Simulation summary

Zr6RhAl2 in P-62m, Ge substituting for Al, 1 in 6
functional: GGA-PBEsol
DOS within ~0.4 eV of E_F: 0.983 states/eV per atom

IrRhZnAl in P-43m
functional: r2SCAN+SOC
remark: doubtful: it includes the strain energy of another functional's geometry
formation energy per atom: -0.75 eV atom⁻¹